DFT results

| Crystal | System | Functional | Remark | Result |
|---|---|---|---|---|
| bare 4H-polytype SiC(11-20) | C atom (in C2H5O; bonded to 3 H and C) of reacted EtOH (split into C2H5O (on Si) and H (on C)), adsorption density 0.93 nm⁻² | HSE06 ΔSCF on r2SCAN+rVV10 geometries | other products may be lower | core-level C 1s binding energy (from the vacuum level of the adsorbate-free surface, calibrated to one measured line) 289.84 eV; core-level C 1s binding-energy shift (relative to the substrate's own line) 1.95 eV |
| hydroxylated monoclinic ZrO₂ (-111) facet with 4.5 μ-OH groups per nm² | C atom (bonded to 2 F and C) of intact adsorbed hexafluorobutadiene, adsorption density 0.75 nm⁻² | r2SCAN ΔSCF on r2SCAN+rVV10 geometries | its lab check passed, but had no case like this | core-level C 1s binding energy (from the vacuum level of the adsorbate-free surface, calibrated to one measured line) 294.20 eV |
| bare GaN(10-10) | C atom (in C8H13Pt; bonded to H and 2 C; one of 2 alike) of reacted Pt(MeCp)Me3 (split into C8H13Pt (on Ga and N) and CH3 (on Ga)), coverage 1.01 per nm² | PBEsol ΔSCF on r2SCAN+rVV10 geometries | its lab check passed, but had no case like this; other products may be lower | core-level C 1s binding energy (from the vacuum level of the adsorbate-free surface, calibrated to one measured line) 289.81 eV |
| SiO₂ (amorphous, dried, strained and exposed Si, free OH: 1.4/nm²) | C atom (bonded to 3 H and C; one of 6 alike) of intact adsorbed SiH2(NHtBu)2, adsorption density 0.69 nm⁻² | r2SCAN ΔSCF on r2SCAN+rVV10 geometries | its lab check passed, but had no case like this; one small patch, and a learned potential made the glass; the surface is metastable, as it has a lower form | core-level C 1s binding energy (from the vacuum level of the adsorbate-free surface, calibrated to one measured line) 290.83 eV |
| bare Ge(100), with buckled dimers (p(2×2)) | C atom (in CO; bonded to O, and to Ge of the surface) of reacted W(CO)6 (split into C5O5W (on Ge) and CO (on Ge)), coverage 0.78 per nm² | PBEsol ΔSCF on r2SCAN+rVV10 geometries | its lab check passed, but had no case like this; other products may be lower; less sure, as electrons probably drifted into a level that the hole pulls down | core-level C 1s binding energy (from the vacuum level of the adsorbate-free surface, calibrated to one measured line) 291.23 eV |
| hydroxylated α-Al2O3(0001), with 15.3 bridging OH per nm² | C atom (in C2H7NSi; bonded to 3 H and N; one of 2 alike) of the adsorbed product of the step O-H* + O-SiH(NMe2)2* → (O)2SiH(NMe2)* + HNMe2 (earlier: SiH(NMe2)3 binds at O-H and loses NMe2 as HNMe2), coverage 0.73 per nm² | r2SCAN ΔSCF on r2SCAN+rVV10 geometries | its lab check passed, but had no case like this; the product may have lower forms | core-level C 1s binding energy (from the vacuum level of the adsorbate-free surface, calibrated to one measured line) 289.76 eV |
| Ru(0001), with a full layer of H in fcc hollows | C atom (in C16H40N4Ta, which has no bond to the surface; bonded to 3 H and C; one of 9 alike) of reacted Ta(NtBu)(NEt2)3 (turned into C16H40N4Ta (with H from the slab, with no bond to the surface)), coverage 0.63 per nm² | r2SCAN ΔSCF on r2SCAN+rVV10 geometries | its lab check passed, but had no case like this; other products may be lower; the hole is probably overscreened in this small cell | core-level C 1s binding energy (from the Fermi level, calibrated to one measured line) 285.50 eV |
| AlN(10-10), with one NH2 on each top Al and one H on each top N | C atom (in C2H8AlN2; bonded to 3 H and C) of the adsorbed product of the step N-AlEt2* + N2H4 → N-AlEt(NHNH2)* + C2H6 (earlier: AlEt3 monomer binds at N-H and loses Et as C2H6), coverage 1.08 per nm² | HSE06 ΔSCF on r2SCAN+rVV10 geometries | its lab check passed, but had no case like this; the product may have lower forms | core-level C 1s binding energy (from the vacuum level of the adsorbate-free surface, calibrated to one measured line) 288.95 eV |
| clean diamond(100)-(2×1) surface with symmetric dimers | C atom (in CH3; bonded to 3 H, and to C of the surface) of reacted AlMe2Cl (split into CH2AlCl (on C), CH3 (on C) and H (on C)), adsorption density 0.99 nm⁻² | HSE06 ΔSCF on r2SCAN+rVV10 geometries | its lab check passed, but had no case like this; other products may be lower | core-level C 1s binding energy (from the vacuum level of the adsorbate-free surface, calibrated to one measured line) 290.40 eV; core-level C 1s binding-energy shift (relative to the substrate's own line) -0.60 eV |
| fluorinated wurtzite ZnO(0001), with 5.6 bridging F per nm² | C atom (in C2H3O2; bonded to 3 H and C) of reacted acetic acid (split into C2H3O2 (on Zn) and H (on F)), adsorption density 0.92 nm⁻² | PBEsol ΔSCF on r2SCAN+rVV10 geometries | its lab check passed, but had no case like this; the slab has an unscreened polarization field; the slab's own field lowers the top's lines by roughly 0.2 eV against the substrate's; other products may be lower | core-level C 1s binding energy (from the vacuum level of the adsorbate-free surface, calibrated to one measured line) 290.55 eV |
| adsorbate-free Cu(111) | C atom (in C2H5; bonded to 2 H and C, and to 2 Cu of the surface) of the adsorbed product of the step ZnEt* → Zn* + Et* (earlier: ZnEt2 dissociates at its bond to Et), adsorption density 1.14 nm⁻² | r2SCAN ΔSCF on r2SCAN+rVV10 geometries | its lab check passed, but had no case like this; the product may have lower forms | core-level C 1s binding energy (from the Fermi level, calibrated to one measured line) 283.48 eV |
| bare (101) surface of anatase TiO₂ | C atom (in C4F6; bonded to F and 2 C; one of 2 alike) of reacted hexafluorobutadiene (rearranged), adsorption density 0.86 nm⁻² | HSE06 ΔSCF on r2SCAN+rVV10 geometries | its lab check passed, but had no case like this; other products may be lower | core-level C 1s binding energy (from the vacuum level of the adsorbate-free surface, calibrated to one measured line) 294.38 eV |
| bare Pt(111) | C atom (in C2H6Ga; bonded to 3 H and Ga; one of 2 alike) of the adsorbed product of the step GaMe3 → GaMe2* + Me*, coverage 0.94 per nm² | RPBE ΔSCF on r2SCAN+rVV10 geometries | its lab check passed, but had no case like this; the program warned about the relaxation's electronic state; the product may have lower forms | core-level C 1s binding energy (from the Fermi level, calibrated to one measured line) 282.64 eV |
| adsorbate-free Ta(110) | C atom (in C10H8Mg; bonded to 2 C and Mg, and to 3 Ta of the surface; one of 2 alike) of reacted MgCp2 (split into C10H8Mg (on Ta) and 2 × H (on Ta)), adsorption density 0.81 nm⁻² | PBEsol ΔSCF on r2SCAN+rVV10 geometries | its lab check passed, but had no case like this; other products may be lower | core-level C 1s binding energy (from the Fermi level, calibrated to one measured line) 283.91 eV |
| adsorbate-free Pd(111) | C atom (bonded to O and Mo, and to 2 Pd of the surface) of intact adsorbed Mo(CO)6, adsorption density 0.95 nm⁻² | RPBE ΔSCF on r2SCAN+rVV10 geometries | its lab check passed, but had no case like this; at best metastable, as a reacted form is lower | core-level C 1s binding energy (from the Fermi level, calibrated to one measured line) 285.40 eV |
| clean C54-TiSi₂(001) slab | C atom (bonded to H and C, and to Si and Ti of the surface; one of 2 alike) of intact adsorbed C2H2, adsorption density 0.64 nm⁻² | PBEsol ΔSCF on r2SCAN+rVV10 geometries | its lab check passed, but had no case like this; the thin slab distorts; the surface is metastable, as it has a lower form | core-level C 1s binding energy (from the Fermi level, calibrated to one measured line) 283.22 eV |
| β-Si₃N₄(0001) surface with 6.0 NH₂ and 6.0 NH groups per nm² | C atom (in a molecule with no bond to the surface; bonded to H and 2 C; one of 4 alike) of intact adsorbed benzotriazole, adsorption density 0.67 nm⁻² | HSE06 ΔSCF on r2SCAN+rVV10 geometries | its lab check passed, but had no case like this | core-level C 1s binding energy (from the vacuum level of the adsorbate-free surface, calibrated to one measured line) 289.16 eV |
| Ir(111) surface with a 1/4 ML (2×2) oxygen overlayer in fcc hollow sites | C atom (bonded to H and 2 C, and to O of the surface) of intact adsorbed CpH, adsorption density 0.98 nm⁻² | PBEsol ΔSCF on r2SCAN+rVV10 geometries | its lab check passed, but had no case like this; a bond of the surface opens | core-level C 1s binding energy (from the Fermi level, calibrated to one measured line) 285.42 eV |
| adsorbate-free Mo(110) | C atom (bonded to H and 2 C, and to Mo of the surface; C-C 1.44 to 1.47 Å, C-surface Mo 2.17 Å; one of 3 alike) of intact adsorbed NiCp2, adsorption density 0.89 nm⁻² | PBEsol ΔSCF on r2SCAN+rVV10 geometries | its lab check passed, but had no case like this; partly dissociated, with a bond stretched by over 18%; at best metastable, as a reacted form is lower | core-level C 1s binding energy (from the Fermi level, calibrated to one measured line) 284.04 eV |
| In₂O₃(111) (bixbyite, hydroxylated, bridging OH: 3.4 nm⁻²) | C atom (in C4H13N2Si; bonded to 3 H and N; one of 4 alike) of the adsorbed product of the step O-H* + SiH(NMe2)3 → O-SiH(NMe2)2* + HNMe2, adsorption density 0.56 nm⁻² | HSE06 ΔSCF on r2SCAN+rVV10 geometries | its lab check passed, but had no case like this; the product may have lower forms | core-level C 1s binding energy (from the vacuum level of the adsorbate-free surface, calibrated to one measured line) 290.17 eV |
| bare W(110) | C atom (in C8H21N2Si; bonded to 3 H and C; one of 3 alike) of reacted SiH2(NEt2)2 (split into C8H21N2Si (on W) and H (on W)), coverage 0.67 per nm² | r2SCAN ΔSCF on r2SCAN+rVV10 geometries | its lab check passed, but had no case like this; other products may be lower; the hole is probably overscreened in this small cell; a charge-transfer final state, so the main line may lie higher | core-level C 1s binding energy (from the Fermi level, calibrated to one measured line) 285.59 eV |
| hydroxyl-terminated hexagonal La₂O₃(0001) with a surface OH density of 10.0 nm⁻² | C atom (bonded to H, N and C; one of 2 alike) of intact adsorbed pyridine, adsorption density 0.83 nm⁻² | r2SCAN ΔSCF on r2SCAN+rVV10 geometries | its lab check passed, but had no case like this; one of several forms of this termination; the surface is metastable, as it has a lower form; a little less sure, as it converged slowly | core-level C 1s binding energy (from the vacuum level of the adsorbate-free surface, calibrated to one measured line) 290.23 eV |
| clean MgO(100) | C atom (bonded to 3 H and Al; one of 2 alike) of intact adsorbed AlMe2(OiPr), adsorption density 0.71 nm⁻² | r2SCAN ΔSCF on r2SCAN+rVV10 geometries | its lab check passed, but had no case like this | core-level C 1s binding energy (from the vacuum level of the adsorbate-free surface, calibrated to one measured line) 287.97 eV |
| bare TiN(100) | C atom (bonded to H, 2 C and Hf; one of 10 alike) of intact adsorbed HfCp2Cl2, coverage 0.86 per nm² | RPBE ΔSCF on r2SCAN+rVV10 geometries | its lab check passed, but had no case like this; the hole is probably overscreened in this small cell; a charge-transfer final state, so the main line may lie higher | core-level C 1s binding energy (from the Fermi level, calibrated to one measured line) 285.32 eV |